First-principles data

compound & symmetry & system & theory & density of states within about 0.4 eV of the Fermi level [states/eV per atom] \\
\hline
monoclinic ZrHf$_{3}$Si$_{8}$ & Cm & on the lattice of ZrTi3Si8 & GGA-PBEsol & 0.216 \\